Calculated properties

HSE06+D3 predicts that C20H4B2F10 (P-1) has a net spin moment of 0.00 μB/atom.

r²SCAN predicts that PbTi2C (P6_3/mmc) has a net spin moment of 0.00 μB/atom.

r²SCAN gives Ba6N3H2Br (C2/m) a net spin moment of 0.00 μB/atom.

r²SCAN gives Ga2Co5Fe (I4/mmm) a net spin moment of 1.37 μB/atom.

r2SCAN+U+rVV10 predicts that V2CaO5 (Pmmn) has a net spin moment of 0.00 μB/atom.

r2SCAN+rVV10 predicts that Ba3Ca2Si2N6 (C2/c) has a net spin moment of 0.00 μB/atom.

r²SCAN predicts that ScTi2N2 (Immm) has a net spin moment of 0.00 μB/atom.

r²SCAN predicts that PtCoNp (Imma) has a net spin moment of 0.97 μB/atom.

r2SCAN+rVV10 predicts that GaFe3Si2 (P6/mmm) has a net spin moment of 0.00 μB/atom.

r²SCAN gives Sc2NbNi9 (P4/mmm) (remark: the magnetic order is undecided) a net spin moment of 0.02 μB/atom.

r²SCAN predicts that Al4FeMn3 (I4/mmm) (remark: the magnetic order is undecided) has a net spin moment of 0.00 μB/atom.

r²SCAN predicts that Fe3Co7 (C2/m) has a net spin moment of 2.20 μB/atom.

r²SCAN gives BeSiAsP (I2_12_12_1) a net spin moment of 0.00 μB/atom.

In experiments on BiCrO3 (C2/c), the saturation moment per atom is 0.01 μB (in a saturating field, approximate weak net moment of antiferromagnet, below 120 K). HSE gives BiCrO3 (Pnma) a net spin moment of 0.00 μB/atom.

r²SCAN predicts that GaNaP (P-3m1) has a net spin moment of 0.00 μB/atom.

r2SCAN+rVV10 predicts that Cu2CaO2 (I4_1/amd) has a net spin moment of 0.00 μB/atom.

rev-vdW-DF2 predicts that GeTe2 (P-3m1) has a net spin moment of 0.00 μB/atom.

r²SCAN predicts that Pb2O3 (P2_1/c) has a net spin moment of 0.00 μB/atom.

r2SCAN+rVV10 gives C6H3O4N2Cl (P21/c) a net spin moment of 0.00 μB/atom.

r²SCAN gives hexagonal Mn5Si3 (P6_3/mcm) a net spin moment of 1.75 μB/atom.

r²SCAN predicts that Ti2ZrH4 (I4_1/a) has a net spin moment of 0.00 μB/atom.

r2SCAN+rVV10 predicts that Cd3MgS4 (P-43m) has a net spin moment of 0.00 μB/atom.

r2SCAN+rVV10 predicts that wurtzite-derived CdGeN2 has a net spin moment of 0.00 μB/atom.

r²SCAN gives Cr2Zr (Cmcm) a net spin moment of 0.03 μB/atom.